DFT results

Formula & System & Theory & Remark & Thermochemical threshold at 0 K [eV] \\
\hline
gas-phase dissociative ionization e⁻ + SiH3(NEt2) → SiH3⁺ + NEt2 + 2 e⁻ & - & CCSD(T)//ωB97X-D3(BJ) & not checked against measurements & 11.88 \\
gas-phase CO⁺ formation via e⁻ + ScCl$_3$(CO) → ScCl$_3$ + CO⁺ + 2e⁻ & - & CCSD(T)//ωB97X-D3(BJ) & not checked against measurements & 14.73 \\
reaction Mn(CO)$_2$(g) + e⁻ → Mn(CO)⁺(g) + CO(g) + 2e⁻ & - & B2GP-PLYP-D3(BJ)//ωB97X-D3(BJ) & not checked against measurements; spin-contaminated & 7.35 \\
gas-phase electron-impact dissociative ionization BH + e⁻ → B⁺ + H + 2e⁻ & - & PBE0-D3(BJ)//ωB97X-D3(BJ) & not checked against measurements & 11.99 \\
dissociative electron attachment to gas-phase Si(SH)$_4$ producing Si(SH)$_3$⁻ and SH & - & r2SCAN-D4//ωB97X-D3(BJ) & not checked against measurements & 1.43 \\
gas-phase ion-pair formation e⁻ + c-C4H6F2 → C4H5F2⁺ (SMILES FC1(F)[CH]CC1) (rearranged) + H⁻ + e⁻ & parent molecule: 1,1-difluorocyclobutane & B2GP-PLYP-D3(BJ)//ωB97X-D3(BJ) & not checked against measurements & 10.77 \\
gas-phase dissociative electron attachment e⁻ + CH2(SiMe3)2 → (CH3)3SiCHSi(CH3)3 + H⁻ & parent molecule: bis(trimethylsilyl)methane & CCSD(T)//ωB97X-D3(BJ) & not checked against measurements & 3.46 \\
dissociative electron ionisation of an isolated ClO$_2$F molecule giving neutral ClO$_2$, F⁺ and 2 outgoing electrons & - & B2GP-PLYP-D3(BJ)//ωB97X-D3(BJ) & not checked against measurements & 19.37 \\
the gas-phase dissociative ionization e⁻ + InF2(NH2) → InF2 + NH2⁺ + 2 e⁻ & - & B2GP-PLYP-D3(BJ)//ωB97X-D3(BJ) & not checked against measurements & 13.94 \\
dissociative electron ionisation of an isolated SeCl(NCO) molecule giving neutral Se(NCO), Cl⁺ and 2 outgoing electrons & - & B2GP-PLYP-D3(BJ)//ωB97X-D3(BJ) & not checked against measurements & 15.29 \\
the gas-phase dissociative electron attachment e⁻ + MoCpCl(CO)2 → MoCp(CO)2⁻ + Cl & - & B2GP-PLYP-D3(BJ)//ωB97X-D3(BJ) & not checked against measurements; a ground state's spin is unsure & 2.14 \\
dissociative electron ionisation of an isolated Si(SiH$_3$)F$_3$ molecule into Si(SiH$_3$)F$_2$⁺, atomic fluorine and 2 outgoing electrons & - & ωB97M-V//ωB97X-D3(BJ) & not checked against measurements & 14.16 \\